Calculated properties

Calculations on Ti$_{3}$GaAl$_{2}$ (C2/m) with SevenNet-0 (machine-learned potential) yield a volume of 16.0 Å^3/atom.